{"compound": "antifluorite magnesium germanide", "space_group": "Fm-3m, No. 225", "system": "V(Mg) (q = 0), 24-atom cell, Mg-rich", "method": "AM05", "remark": "doubtful: it includes the strain energy of another functional's geometry", "ΔEf [eV]": 1.69}
{"compound": "CdMgO2", "space_group": "R-3m", "system": "(10-10) surface, 3.6 Å film", "method": "HSE03", "EA [eV]": 4.05}